the reaction Ir(C2H4)2(Cp)* + O* → Ir(C2H4)2* + cyclo[CH(O)CHCHCHCH]* on Ir(111) precovered with 5.0 O per nm², 1.61 nm² cell
functional: optB88-vdW//rev-vdW-DF2
remark: the same calculation in rev-vdW-DF2 missed its lab check on clean surfaces' barriers; the path may rise further; only an estimate, as no saddle converged
activation energy Ea (reference: reactants adsorbed separately): 1.39 eV

NbI5* + H* → NbI4* + HI* step on Si-terminated NbSi2(10-12) bearing a H precoverage of 9.8 atoms per nm², 1.53 nm² surface supercell
functional: r2SCAN+rVV10//rev-vdW-DF2
remark: the same calculation in rev-vdW-DF2 missed its lab check on clean surfaces' barriers; the surface itself rearranges; the layer rearranges into a higher form than its reference, and a lower one may exist; the barrier may be too high, as the path starts above the reactants' lowest state
activation energy Ea (reference: reactants adsorbed separately): 1.83 eV

reaction RuCl4* + Al* -> RuCl3* + AlCl* on aluminum-terminated RuAl(100) precovered with 14.9 Al/nm², 1.07 nm² surface supercell
functional: rev-vdW-DF2
remark: this method missed its lab check on clean surfaces' barriers; an adsorbed state may be short-lived; the layer is metastable; the barrier may be too low, as DFT didn't follow the whole path; only an estimate, as no saddle converged; further bonds break past the saddle
activation energy Ea (reference: reactants adsorbed separately): 0.72 eV

reaction AlCl* + H* → Al* + HCl* on Al-terminated D023-ZrAl3(110)
functional: RPBE//rev-vdW-DF2
remark: only an estimate, as no saddle converged
activation energy Ea (reference: reactants adsorbed separately): 1.92 eV

reaction MoH2(EtCp)2* + H* → MoH2(EtCp)* + EtCpH* on Mo(110) precovered with 9.1 H per nm², 1.75 nm² cell, EtCpH: 1-ethylcyclopentadiene
functional: rev-vdW-DF2
remark: this method missed its lab check on clean surfaces' barriers; an adsorbate's ring lies on the surface, and has nearly left its metal; the barrier may be too low, as DFT didn't follow the whole path; DFT didn't follow the whole path
activation energy Ea (reference: reactants adsorbed separately): 2.92 eV

the reaction Ni(tmeda)Cl2* + Al(CH3)3* → Ni(tmeda)Cl* + Al(CH3)3Cl* on Al-terminated Ni2Al3(10-11), tmeda: tetramethylethylenediamine
functional: optB88-vdW//rev-vdW-DF2
remark: the same calculation in rev-vdW-DF2 missed its lab check; only an estimate, as no saddle converged
activation energy Ea (reference: reactants adsorbed separately): 0.81 eV

TaBr5* + H* → TaBr4* + HBr* step on Al-terminated Al3Ta(110) bearing a H precoverage of 17.2 atoms per nm², 1.4 nm² surface supercell
functional: rev-vdW-DF2
remark: this method missed its lab check on clean surfaces' barriers; the surface itself rearranges; the layer rearranges into a higher form than its reference, and a lower one may exist; it may split as it lands; the barrier may be too high, as the path starts above the reactants' lowest state; close to its periodic image, so may depend on the cell's size; the search may have missed a lower arrangement of the layer; may include a further rebuilding of the surface; the path's real top is probably higher; only an estimate, as no saddle converged
activation energy Ea (reference: reactants adsorbed separately): 3.46 eV

the reaction WO(CH3)Cl3* + H* → WOCl3* + CH4* on W(110)
functional: RPBE//rev-vdW-DF2
remark: the barrier may be far too high, as the path may not begin at the reactant's lowest pose
activation energy Ea (reference: reactants adsorbed separately): 1.26 eV

elementary step Hf(NH)Cl3* + H* → Hf(NH)Cl2* + HCl* on Hf/N-terminated HfN(100)
functional: rev-vdW-DF2
remark: this method missed its lab check; freeing the products takes more than this barrier; the path's real top is probably higher; only an estimate, as no saddle converged; a reactant or product has no intact minimum
activation energy Ea (reference: reactants adsorbed separately): 3.07 eV

N2H4* + O* → NH2NH* + OH* on Ru(10-15) (8.9 O/nm² precoverage), 1.35 nm² surface supercell
functional: RPBE//rev-vdW-DF2
remark: the layer rearranges into a higher form than its reference, and a lower one may exist; the search may have missed a lower arrangement of the layer
activation energy Ea (reference: reactants adsorbed separately): 0.38 eV
reverse activation barrier from the separately adsorbed products: 0.54 eV
change in transition-state energy from the clean surface, with both energies relative to the gas: 1.00 eV

MoO2Cl2* + SiI3* → MoO2Cl* + SiClI3* on the Mo/Si-terminated tetragonal MoSi2(110) surface
functional: optB88-vdW//rev-vdW-DF2
remark: the same calculation in rev-vdW-DF2 missed its lab check
activation energy Ea (reference: reactants adsorbed separately): 1.06 eV

reaction Rh(EtCp)(cod)* + H* → Rh(cod)* + EtCpH* on Rh(211), EtCpH: 1-ethylcyclopentadiene, cod: 1,5-cyclooctadiene
functional: optB88-vdW//rev-vdW-DF2
remark: the same calculation in rev-vdW-DF2 missed its lab check; an adsorbate's ring lies on the surface, and has nearly left its metal; the saddle is only one stage's, and another may be higher; a lower path, on which other bonds change too, may exist; the barrier may be far too high, as the path may not begin at the reactant's lowest pose; DFT didn't follow the whole path
activation energy Ea (reference: reactants adsorbed separately): 1.10 eV

the reaction Pt(CH3)2(cod)* + O* → Pt(CH2)(CH3)(cod)* + OH* on Pt(111), cod: 1,5-cyclooctadiene
functional: r2SCAN+rVV10//rev-vdW-DF2
remark: the same calculation in rev-vdW-DF2 missed its lab check; a lower path, on which other bonds change too, may exist; a much lower path may exist
activation energy Ea (reference: reactants adsorbed separately): 1.77 eV

reaction Ti(CH3)* + H* → Ti* + CH4* on Si/Ti-terminated C54-TiSi2(131) (axes a < b < c)
functional: optB88-vdW//rev-vdW-DF2
remark: the same calculation in rev-vdW-DF2 missed its lab check; the saddle is only one stage's, and another may be higher; DFT didn't follow the whole path
activation energy Ea (reference: reactants adsorbed separately): 0.94 eV

the reaction NiCl2* + Si* → NiCl* + SiCl* on Ni/Si-terminated NiSi(111) precovered with 2.6 Si per nm², 1.16 nm² cell
functional: rev-vdW-DF2
remark: this method missed its lab check on clean surfaces' barriers; it may split as it lands
activation energy Ea (reference: reactants adsorbed separately): 0.44 eV

the reaction HfCpCl3* + H* → HfCpCl2* + HCl* on Si-terminated HfSi(210) (axes b < c < a)
functional: RPBE//rev-vdW-DF2
remark: a reactant or product has no intact minimum
activation energy Ea (reference: reactants adsorbed separately): 1.52 eV

reaction Ti(N(CH3)2)3(Cp)* + H* → Ti(N(CH3)2)2(Cp)* + HN(CH3)2* on Si-terminated TiSi(210) (axes b < c < a)
functional: rev-vdW-DF2
remark: this method missed its lab check; only an estimate, as no saddle converged; further bonds break past the saddle
activation energy Ea (reference: reactants adsorbed separately): 1.26 eV

reaction Zr(CH3)2Cp2* + H* → Zr(CH3)2(Cp)* + CpH* on Si-terminated ZrSi2(021) (axes c < a < b)
functional: r2SCAN+rVV10//rev-vdW-DF2
remark: the same calculation in rev-vdW-DF2 missed its lab check; the saddle is only one stage's, and another may be higher; a much lower path may exist; DFT didn't follow the whole path
activation energy Ea (reference: reactants adsorbed separately): 2.71 eV

the reaction TiCpCl3* + SiI3* → TiCpCl2* + SiClI3* on Si/Ti-terminated Ti5Si3(0001)
functional: rev-vdW-DF2
remark: this method missed its lab check; the program warned about an electronic state; the path may rise further; a much lower path may exist; only an estimate, as no saddle converged; further bonds break past the saddle
activation energy Ea (reference: reactants adsorbed separately): 1.92 eV

elementary step NiCl2* + H* → NiCl* + HCl* on Ni(111)
functional: r2SCAN+rVV10//rev-vdW-DF2
remark: the same calculation in rev-vdW-DF2 missed its lab check; the saddle is only one stage's, and another may be higher; DFT didn't follow the whole path
activation energy Ea (reference: reactants adsorbed separately): 2.10 eV